Computed values

| Formula | Space group | Method | CIE L* | a* | CIE 1976 b* coordinate | C* value in CIELAB color space |
|---|---|---|---|---|---|---|
| Sc3AuZn8 | R3m | r2SCAN meta-GGA | 80 | 4 | 4 | 6 |
| Nb₅P₄ | I4/m | r2SCAN meta-GGA | 74 | 3 | 2 | 3 |
| MgTi₂Pt₂ | P4/mbm | r2SCAN meta-GGA | 80 | -3 | 7 | 7 |
| Y₂Ir₄Ga₃Al | P4̄m2 | r2SCAN meta-GGA | 78 | 1 | -1 | 2 |
| BaRhZn₃ | Imma | r2SCAN meta-GGA | 72 | -3 | 7 | 8 |
| SrMgAg4In2 | R-3m | r2SCAN meta-GGA | 82 | 11 | -2 | 12 |
| V2Mo6Cr | P-3m1 | r2SCAN meta-GGA | 82 | 0.00 | 3 | 3 |
| Ca3Al2Si4 | C2/m | r2SCAN meta-GGA | 76 | 0.00 | 0.00 | 0.00 |
| Ca2NiCu | P21/m | r2SCAN meta-GGA | 79 | -1 | 2 | 2 |
| Mn₅B₆ | Cmmm | r2SCAN meta-GGA | 77 | 0.00 | 3 | 3 |
| Hf₂AuAl₃ | Fmmm | r2SCAN meta-GGA | 76 | 1 | 0.00 | 1 |
| Y2Ni12Si7 | P-6 | r2SCAN meta-GGA | 75 | 2 | 3 | 4 |
| TbNi₃Ga₂ | P6/mmm | r2SCAN meta-GGA | 81 | 2 | 13 | 13 |
| PdSi₄P₄ | P1 | r2SCAN meta-GGA | 72 | -2 | -1 | 2 |
| Ni₄Pd₅ | I4/mmm | r2SCAN meta-GGA | 86 | 1 | 4 | 4 |
| Ho₂SbO₂ | I4/mmm | r2SCAN meta-GGA | 70 | 23 | 48 | 53 |
| SrMn₂C₂ | I4/mmm | r2SCAN meta-GGA | 67 | 3 | 12 | 12 |
| Ba₂Pt₄AgGa₃ | P4̄m2 | r2SCAN meta-GGA | 77 | 2 | 7 | 8 |
| NaLiSn₂S₄ | Fmm2 | r2SCAN meta-GGA | 60 | 2 | 11 | 12 |
| Nb5Ge3B | P63/mcm | r2SCAN meta-GGA | 78 | 1 | 4 | 4 |
| InGa₂Al | Pmmm | r2SCAN meta-GGA | 95 | 0.00 | 0.00 | 0.00 |
| PdCu6Ge2 | Immm | r2SCAN meta-GGA | 81 | 2 | 4 | 5 |
| MgGa₉Al₂ | P4/mmm | r2SCAN meta-GGA | 97 | 0.00 | 0.00 | 0.00 |
| MgNiSi3 | Cmmm | r2SCAN meta-GGA | 75 | 1 | -2 | 2 |